First-principles data

With HSE06, we obtain for Cd4HgZnS6 (cadmium mercury zinc sulfide) (P3m1) a density of 5.098 g/cm³, a mean distance to the nearest neighbour of 2.499 Å, a lattice constant a of 4.113 Å, a lattice constant c of 20.19 Å and a mean distance from the S site to its 4 nearest neighbours of 2.521 Å.
With r²SCAN, we obtain for LuInF4 (lutetium indium fluoride) (C2/c) a density of 5.701 g/cm³, a mean distance to the nearest neighbour of 2.176 Å, a lattice constant a of 13.57 Å, a lattice constant b of 5.441 Å, a lattice constant c of 6.016 Å and a β of the conventional cell of 106.4 °.
Calculations on LuScTe2BrCl (Pmm2) with r2SCAN+D3(BJ) yield a density of 5.266 g/cm³, a mean distance to the nearest neighbour of 2.739 Å, a lattice constant a of 3.992 Å, a lattice constant b of 5.885 Å, a lattice constant c of 7.927 Å and a mean distance from the Te site to its 4 nearest neighbours of 2.956 Å.
With r²SCAN, we obtain for Nb5Ru3 (P4/mmm) a density of 9.745 g/cm³, a mean distance to the nearest neighbour of 2.745 Å, a lattice constant a of 3.183 Å, a lattice constant c of 12.91 Å and a mean distance from the Nb site to its first shell of neighbours of 2.938 Å.
Calculations on Al2BiAsTe4 (P2/m) with GGA-PBEsol yield a density of 6.648 g/cm³, a mean distance to the nearest neighbour of 2.913 Å, a lattice constant a of 7.241 Å, a lattice constant b of 4.087 Å, a lattice constant c of 7.520 Å and a β of the conventional cell of 107.8 °.
With r²SCAN, we obtain for CuAl5 (I4/mcm) a density of 3.409 g/cm³, a mean distance to the nearest neighbour of 2.569 Å, a lattice constant a of 6.204 Å, a lattice constant c of 10.04 Å and a mean distance from the Cu site to its 10 nearest neighbours of 2.580 Å.
Calculations on HgMg2S2Te (P3m1) with r²SCAN yield a density of 4.535 g/cm³, a mean distance to the nearest neighbour of 2.531 Å, a lattice constant a of 4.238 Å, a lattice constant c of 20.76 Å and a mean distance from the Mg site to its 4 nearest neighbours of 2.566 Å.
Calculations on IrPtSi2 (iridium platinum silicide) (Pmn2_1) with r²SCAN yield a density of 12.61 g/cm³, a mean distance to the nearest neighbour of 2.399 Å, a lattice constant a of 3.545 Å, a lattice constant b of 5.446 Å, a lattice constant c of 6.049 Å and a mean distance from the Ir site to its 10 nearest neighbours of 2.652 Å.
Calculations on In3AsSb2 (P3m1) with r²SCAN yield a density of 5.564 g/cm³, a mean distance to the nearest neighbour of 2.741 Å, a lattice constant a of 4.535 Å, a lattice constant c of 11.11 Å and a mean distance from the In site to its 4 nearest neighbours of 2.778 Å.
Calculations on Mg4LaZn (P4/mmm) with r²SCAN yield a density of 3.570 g/cm³, a mean distance to the nearest neighbour of 3.039 Å, a lattice constant a of 3.437 Å, a lattice constant c of 11.87 Å and a mean distance from the Zn site to its 8 nearest neighbours of 2.870 Å.
Calculations on In2GaAl2N5 (indium gallium aluminum nitride) (I-4m2) with r²SCAN yield a density of 5.611 g/cm³, a mean distance to the nearest neighbour of 1.975 Å, a lattice constant a of 3.276 Å, a lattice constant c of 23.35 Å and a mean distance from the N site to its 4 nearest neighbours of 2.016 Å.
Calculations on ScZnGaSi (scandium zinc gallium silicide) (Pmmm) with r²SCAN yield a density of 5.398 g/cm³, a mean distance to the nearest neighbour of 2.787 Å, a lattice constant a of 3.923 Å, a lattice constant b of 3.961 Å, a lattice constant c of 4.122 Å and a mean distance from the Si site to its 12 nearest neighbours of 2.830 Å.
With r2SCAN+D3(BJ), we obtain for tantalum(IV) oxide (P-3m1) a density of 9.463 g/cm³, a mean distance to the nearest neighbour of 2.066 Å, a lattice constant a of 3.028 Å, a lattice constant c of 4.706 Å and a mean distance from the Ta site to its 6 nearest neighbours of 2.066 Å. Measurements on TaO2 (phase not stated) find a density of 10 g/cm³ (tetragonal).
Calculations on CaCrOTe (Pmn2_1) with GGA-PBEsol yield a density of 4.920 g/cm³, a mean distance to the nearest neighbour of 2.152 Å, a lattice constant a of 3.714 Å, a lattice constant b of 6.561 Å, a lattice constant c of 13.06 Å and a mean distance from the Te site to its 3 nearest neighbours of 2.743 Å.
With r²SCAN, we obtain for the Ca-Zn-Ga compound Ca2ZnGa (Fm-3m) a density of 3.677 g/cm³, a mean distance to the nearest neighbour of 3.160 Å, a lattice constant a of 7.299 Å and a mean distance from the Zn site to its 8 nearest neighbours of 3.160 Å.
With r²SCAN, we obtain for Ti3Ru3IrRh2Al3 (Imm2) a density of 9.247 g/cm³, a mean distance to the nearest neighbour of 2.618 Å, a lattice constant a of 4.279 Å, a lattice constant b of 12.84 Å, a lattice constant c of 6.052 Å and a mean distance from Rh to its 8 nearest neighbours of 2.620 Å.
Calculations on Cu3Au-type MnNi3 (-2% uniaxial strain along [110]) with r²SCAN yield a density of 8.674 g/cm³, a mean distance to the nearest neighbour of 2.459 Å, a shortest distance from Mn to its first shell of neighbours of 2.459 Å, a longest distance from Mn to its first shell of neighbours of 2.510 Å and a mean transverse strain of 0.520 %.
With r²SCAN, we obtain for the Mg-Pd-Cu-Ga compound MgPdCuGa (F-43m) a density of 7.610 g/cm³, a mean distance to the nearest neighbour of 2.655 Å, a lattice constant a of 6.131 Å and a mean distance from the Ga site to its 8 nearest neighbours of 2.655 Å.
Calculations on Sc3CPb (Pm-3m) with GGA-PBEsol yield a density of 6.411 g/cm³, a mean distance to the nearest neighbour of 2.442 Å, a lattice constant a of 4.510 Å and a mean distance from the C site to its 6 nearest neighbours of 2.255 Å. As measured, it has a = 4.528 Å (cubic antiperovskite).
With HSE06, we obtain for the K-Rb-Mg-Bi compound K3RbMg4Bi4 (I4mm) a density of 4.570 g/cm³, a mean distance to the nearest neighbour of 3.227 Å, a lattice constant a of 6.953 Å, a lattice constant c of 17.08 Å, a mean distance from Rb to its 9 nearest neighbours of 3.816 Å and a mean distance from K to its 9 nearest neighbours of 3.774 Å.
Calculations on Mg2Zr2Cd (I4/mmm) with r²SCAN yield a density of 5.212 g/cm³, a mean distance to the nearest neighbour of 3.104 Å, a lattice constant a of 3.179 Å, a lattice constant c of 21.66 Å and a mean distance from the Cd site to its 12 nearest neighbours of 3.123 Å.
With GGA-PBEsol, we obtain for RbLiTe (rubidium lithium telluride) (P-6m2) a density of 3.649 g/cm³, a mean distance to the nearest neighbour of 3.072 Å, a lattice constant a of 4.723 Å, a lattice constant c of 5.182 Å and a mean distance from the Te site to its 3 nearest neighbours of 2.727 Å.
Calculations on BeAg2TiSe4 (beryllium silver titanium selenide) (I-42m) with r²SCAN yield a density of 5.222 g/cm³, a mean distance to the nearest neighbour of 2.378 Å, a lattice constant a of 5.561 Å, a lattice constant c of 12.10 Å and a mean distance from the Se site to its 4 nearest neighbours of 2.489 Å.
Calculations on Ba10SbP7 (C2) with r²SCAN yield a density of 4.638 g/cm³, a mean distance to the nearest neighbour of 3.038 Å, a lattice constant a of 8.506 Å, a lattice constant b of 16.82 Å, a lattice constant c of 8.572 Å and a β of the conventional cell of 91.08 °.